Formula & Symmetry & Theory & Result \\
\hline
IrPt3Si2 & Pmmm & r²SCAN & density 15.24 g/cm³; cohesive energy 6.37 eV/atom; states at Fermi level 0.164 per eV per atom \\
TaSiTe & P4/nmm, No. 129 & r²SCAN & density 8.61 g/cm³; energy above competing phases 58 meV/atom; cohesive energy 5.36 eV/atom; states at Fermi level 0.38 per eV per atom \\
La$_2$Te$_2$O$_7$ & Fd$\bar{3}$m, No. 227 & r2SCAN+rVV10 & density 6.45 g/cm³; energy above competing phases 197 meV/atom; cohesive energy 5.29 eV/atom \\
ordered GeTe$_{0.5}$S$_{1.5}$ & Cmm2, No. 35 & r2SCAN+rVV10 & density 3.98 g/cm³; energy above competing phases 70 meV/atom; cohesive energy 3.53 eV/atom \\
BeCN2 & P-1 & r²SCAN & density 2.13 g/cm³; energy above competing phases 66 meV/atom; cohesive energy 5.77 eV/atom \\
Pt$_4$Fe$_5$Ge & P4/m, No. 83 & r²SCAN & density 13.64 g/cm³; energy above competing phases 27 meV/atom; cohesive energy 5.28 eV/atom; states at Fermi level 0.42 per eV per atom \\
Ni$_6$Co$_{14}$Fe$_3$B$_6$ & R$\bar{3}$m, No. 166 & r²SCAN & density 8.35 g/cm³; energy above competing phases 43 meV/atom; cohesive energy 5.16 eV/atom; states at Fermi level 0.60 per eV per atom \\
Mn$_2$Ni$_5$O$_8$ & Immm, No. 71 & r²SCAN & density 6.04 g/cm³; energy above competing phases 34 meV/atom; cohesive energy 4.94 eV/atom \\
GeVO$_4$ & Cmmm, No. 65 & r²SCAN & density 5.44 g/cm³; energy above competing phases 14 meV/atom; cohesive energy 5.53 eV/atom \\
Cu2SnSb2 & P63/mmc & r²SCAN & density 7.59 g/cm³; cohesive energy 3.10 eV/atom; states at Fermi level 0.397 per eV per atom \\
MoTiC$_2$ & P6$_3$/mmc, No. 194 & r²SCAN & density 6.91 g/cm³; energy above competing phases -5 meV/atom; cohesive energy 7.01 eV/atom; states at Fermi level 0.08 per eV per atom \\
AlNaGeO$_4$ & I$\bar{4}$, No. 82 & r²SCAN & density 3.16 g/cm³; energy above competing phases 23 meV/atom; cohesive energy 5.24 eV/atom \\
CuTlO$_2$ & R$\bar{3}$m, No. 166 & r²SCAN & density 8.15 g/cm³; energy above competing phases 106 meV/atom; cohesive energy 3.57 eV/atom; states at Fermi level 0.26 per eV per atom \\
Ga$_9$Co$_{10}$Mn & I4/m, No. 87 & r²SCAN & density 9.04 g/cm³; energy above competing phases 5 meV/atom; cohesive energy 4.00 eV/atom; states at Fermi level 0.34 per eV per atom \\
PbTlZr$_{16}$C$_8$Te$_6$ & Amm2, No. 38 & GGA-PBEsol & density 7.99 g/cm³; energy above competing phases 29 meV/atom; states at Fermi level 0.29 per eV per atom \\
Sn$_2$Ni$_3$Mn$_2$ & P$\bar{4}$m2, No. 115 & r²SCAN & density 8.25 g/cm³; energy above competing phases -6 meV/atom; cohesive energy 4.08 eV/atom; states at Fermi level 0.48 per eV per atom \\
Zn$_2$PtLi & F$\bar{4}$3m, No. 216 & r2SCAN+rVV10 & density 10.39 g/cm³; energy above competing phases 122 meV/atom; cohesive energy 3.23 eV/atom; states at Fermi level 0.27 per eV per atom \\
Zr$_9$Na$_2$C$_6$O$_6$ & C2/m, No. 12 & r²SCAN & density 5.59 g/cm³; cohesive energy 7.04 eV/atom; states at Fermi level 0.11 per eV per atom \\
Ta$_2$Ti$_2$CrAlO$_{12}$ & Cmmm, No. 65 & HSE & density 6.43 g/cm³; energy above competing phases 25 meV/atom \\
WBe$_3$N$_4$ & P$\bar{3}$m1, No. 164 & r²SCAN & density 5.88 g/cm³; energy above competing phases 23 meV/atom; cohesive energy 5.77 eV/atom \\
Na2Mo4O13 & P-1 & r²SCAN & density 4.03 g/cm³; energy above competing phases 5 meV/atom; cohesive energy 5.39 eV/atom \\
Hf$_4$Cd$_3$Mg$_5$O$_{16}$ & Pm, No. 6 & r2SCAN+rVV10 & density 7.57 g/cm³; energy above competing phases 125 meV/atom; cohesive energy 5.94 eV/atom \\
AuCu$_{16}$Gd$_7$O$_{32}$ & P1, No. 1 & r2SCAN+U & density 7.54 g/cm³; energy above competing phases 36 meV/atom \\
ZnRh$_2$Ge & Fm$\bar{3}$m, No. 225 & r²SCAN & density 10.60 g/cm³; energy above competing phases 49 meV/atom; cohesive energy 4.58 eV/atom; states at Fermi level 0.35 per eV per atom \\
ordered ZrGe$_{0.75}$Si$_{0.25}$ & Pmm2, No. 25 & r²SCAN & density 6.87 g/cm³; energy above competing phases 17 meV/atom; cohesive energy 5.77 eV/atom; states at Fermi level 0.26 per eV per atom \\
Cd$_2$PI & I$\bar{4}$2d, No. 122 & r²SCAN & density 4.93 g/cm³; energy above competing phases -14 meV/atom; cohesive energy 2.09 eV/atom \\
ZnPt$_3$ & R$\bar{3}$m, No. 166 & r²SCAN & density 18.23 g/cm³; cohesive energy 4.91 eV/atom; states at Fermi level 0.77 per eV per atom \\
L10 AuPd & - & r²SCAN & density 15.59 g/cm³; energy above competing phases 16 meV/atom; cohesive energy 3.86 eV/atom; states at Fermi level 0.48 per eV per atom \\
Pt$_{23}$Ti$_3$Mg$_2$ & Pmmm, No. 47 & r²SCAN & density 18.33 g/cm³; energy above competing phases 18 meV/atom; cohesive energy 5.91 eV/atom; states at Fermi level 0.76 per eV per atom \\
Ti$_6$LaN$_9$ & P$\bar{3}$1m, No. 162 & r²SCAN & density 4.67 g/cm³; energy above competing phases 7 meV/atom; cohesive energy 6.39 eV/atom \\
Ti$_7$MnO$_{16}$ & Pmm2, No. 25 & r²SCAN & density 3.97 g/cm³; energy above competing phases 16 meV/atom; cohesive energy 6.54 eV/atom \\
Ag$_5$Mg$_3$ & P$\bar{4}$m2, No. 115 & r²SCAN & density 7.14 g/cm³; energy above competing phases 20 meV/atom; cohesive energy 2.59 eV/atom; states at Fermi level 0.30 per eV per atom \\